First-principles data

| formula | symmetry | case | method | remark | result | measured |
|---|---|---|---|---|---|---|
| Mg2SnSiN4 | I-4 | +0.75% uniaxial strain along [100] | GGA-PBE | - | ΔE vs. the undeformed cell 0.304 meV/atom; axial stress under uniaxial loading (tensile positive) 1.034 GPa | - |
| SiGe | P3m1 | - | GFN1-xTB (tight binding) | - | volume 23.1 Å³ per atom | - |
| B2NP | P-6m2 | - | rev-vdW-DF2 | - | ρ 2.240 g/cm3; mean distance to the closest neighbouring atom 1.687 Å; lattice parameter a 2.922 Å; c-axis lattice parameter 6.678 Å; average B-site bond length (3 nearest neighbors) 1.687 Å | - |
| TiZrSi4 | F222 | - | GGA-PBEsol | - | volume 15.1 Å³ per atom | - |
| CuNiCo | Cm | -2% uniaxial strain along [010] | EAM (force field) | - | ΔE vs. the undeformed cell 3.060 meV/atom; axial stress under uniaxial loading (tensile positive) -4.516 GPa | - |
| NiCo3Fe2 | P3m1 | - | GGA-PBE | - | formation energy 0.04 eV/atom | - |
| Ga2AlAsSb2 | Imm2 | - | rSCAN | doubtful: it includes the strain energy of another functional's geometry | formation energy -0.31 eV/atom | - |
| Ta3CN2 | Amm2 | - | GGA-PBE | - | density of states within about 0.4 eV of the Fermi energy 0.227 states/eV per atom | - |
| rhombohedral BaTiO3 | R3m | at 5 GPa | B3LYP | - | calculated band gap Eg 4.06 eV | BaTiO3 (tetragonal perovskite) at ambient pressure: band gap = 3.2 eV (approximate value) |
| AlSc2YN4 | I-4m2 | - | LDA | - | calculated Eg^dir 0.324 eV | - |
| rutile zinc fluoride | - | +1.5% shear strain between [001] and [100] | PBE+D3(BJ) | - | ΔE vs. the undeformed cell 0.292 meV/atom; shear stress σs 0.503 GPa | - |
| beta1-trinickel silicide | - | - | AM05 | doubtful | density of states within about 0.2 eV of the Fermi energy 0.460 states/eV per atom | - |